Computed values

| Compound | System | Theory | Smallest C-Ru-allyl angle [degrees] | Largest C-Ru-allyl angle [degrees] | Cl-Ru-allyl angle [degrees] |
|---|---|---|---|---|---|
| gaseous Ru(allyl)Cl(CO)2⁻ | doublet, anion of: (allyl)dicarbonylchlororuthenium | ωB97X-D3(BJ) | 100 | 134 | 95 |